formula; space group; system; method; energy to give off solid SnS [eV per formula unit of SnS]; mass that the first step gives off as SnS [%]
SnTa₂MoS₆ (tin tantalum molybdenum sulfide); P6₃22, #182; species: SnS, start: crystal; r2SCAN+rVV10; 0.29; 19.6